Simulation summary

Q: What does r2SCAN+rVV10 give for Ca on the Bi site in BiSbTe₃ [P2/m, No. 10] (an ordered alloy)?
A: The Bader charge of the Ca atom in charge state -1 is 1.43 e.

Task: estimate the DFT (r2SCAN) result for Ca on the Hf site in ordered Hf₀.₅Zr₀.₅O₂ [Cmmm, No. 65].
Answer: Bader charge of the Ca atom in charge state -2 1.59 e